Computed values

revTPSS predicts that a neutral vacancy on the Mg sublattice (V_Mg) (site 1 of 4) in Ca2Mg4AsBi3 in P3m1 (30-atom supercell, elemental reference states) (remark: doubtful: it includes the strain energy of another functional's geometry) has a defect formation energy of 1.77 eV.